Calculated properties

Au (Im-3m), (110) surface, ending in Au over Au
functional: r²SCAN
surface energy per unit area: 0.94 J/m²
measured: Au (Fm-3m): mean surface energy = 1.37 J/m²

(100) C7H6AgF3N4O3S surface (P21, No. 4), CO termination above F
functional: r2SCAN+rVV10
surface energy per unit area: 0.14 J/m²

ilmenite NiTiO3 (R-3), (01-12) surface, ending in O over O and NiTi
functional: r2SCAN+U
surface energy per unit area: 1.35 J/m²

(110) GaLa3 surface (Pm-3m, No. 221), a half layer of La termination above LaGa
functional: r²SCAN
surface energy per unit area: 0.78 J/m²

(100) O4Rb2W surface (C2/m, No. 12), Rb termination above O
functional: r²SCAN
surface energy per unit area: 0.23 J/m²

(100) AgF4Na surface (I4/mcm, No. 140), 2 F termination above NaAg
functional: r²SCAN
surface energy per unit area: 0.30 J/m²

(111) Heusler AlCo2Ta surface, a half layer of Al termination above Co
functional: r²SCAN
surface energy per unit area: 3.11 J/m²

(10-11) FeNi3 surface (P63/mmc, No. 194), 2 Ni termination above FeNi
functional: r²SCAN
surface energy per unit area: 2.61 J/m²

(10-10) Al2BFe6 surface (P-62m, No. 189), Fe termination above Al
functional: r²SCAN
surface energy per unit area: 2.04 J/m²

(010) wurtz-stannite Cu2MnS4Si surface, 2 S termination above 2 Cu
functional: r²SCAN
surface energy per unit area: 0.26 J/m²

(001) Cs2GeSe3 surface (C2/m, No. 12), Se termination above Cs
functional: r2SCAN+rVV10
surface energy per unit area: 0.24 J/m²

(001) stannite Cu2MnSe4Sn surface (I-42m, No. 121), a half layer of Cu termination above 2 Se, pattern: 2 of 2 that end so
functional: r²SCAN
surface energy per unit area: 0.29 J/m²

(001) NbRh2 surface (Cmmm, No. 65), a half layer of Nb2Rh termination above 3 Rh
functional: r²SCAN
surface energy per unit area: 2.87 J/m²

(010) B4DyMo surface (Pbam, No. 55), B termination above B and Dy
functional: r²SCAN
surface energy per unit area: 2.83 J/m²

(010) CaO11Ti5 surface (Pnma, No. 62), O termination above O and Ti2O
functional: r²SCAN
surface energy per unit area: 0.57 J/m²

(130) CaReO4Cl·2H2O surface (Cmcm, No. 63), O (out of ReO4) termination above ClH2, ReO3 (out of ReO4) and Ca
functional: r²SCAN
surface energy per unit area: 0.28 J/m²

(211) cubic O3SrV surface, a half layer of O termination above SrVO
functional: r²SCAN
surface energy per unit area: 1.02 J/m²

Ca2V2O7 (C2/m), (110) surface, ending in 2 O over Ca
functional: r²SCAN
surface energy per unit area: 0.63 J/m²

CsCl-type LiHg (Pm-3m), (100) surface, ending in half a plane of Li over Hg
functional: r²SCAN
surface energy per unit area: 0.70 J/m²

(111) Ir2S4Zn surface (Fd-3m, No. 227), a half layer of Ir termination above Zn
functional: r²SCAN
surface energy per unit area: 1.18 J/m²

(0001) InP3 surface (R-3m, No. 166), In termination above 3 P
functional: r²SCAN
surface energy per unit area: 0.39 J/m²

(111) In2NSr6 surface (Fm-3m, No. 225), Sr3In termination above N
functional: r²SCAN
surface energy per unit area: 0.52 J/m²

(001) orthorhombic BaSi2 surface (Pnma, No. 62), Ba termination above 2 Si
functional: r²SCAN
surface energy per unit area: 0.48 J/m²

(001) AlSiY surface (Cmcm, No. 63), a half layer of Al termination above YSi
functional: r²SCAN
surface energy per unit area: 1.26 J/m²